Calculated properties

Within r²SCAN+rVV10, Cs6AuSbTe (Imm2, no. 44) is found to have a magnetic moment per atom of 0.00 Bohr magnetons per atom.